PBEsol gives Na2CeYSe4 (space group C2/m) a magnetic moment of 0.12 μ_B/atom.